First-principles data

Task: estimate the HSE06 ΔSCF on r²SCAN+rVV10 geometries result for an O atom (in C2H6AlO3; bonded to O and C; accepting an H bond from O) of the adsorbed product of the step O-AlMe2* + O3 → O-AlMe(CH2-OOOH)* (earlier: AlMe3 monomer binds at O-H and loses Me as CH4) on α-cristobalite SiO2(101) with 4.9 single silanols per nm² (coverage 0.61 per nm²) (remark: its lab check passed, but had no case like this; the product may have lower forms).
Answer: core-level O 1s binding energy (from the vacuum level of the adsorbate-free surface, calibrated to one measured line) 539.27 eV and core-level O 1s binding-energy shift (relative to the substrate's own line) 1.31 eV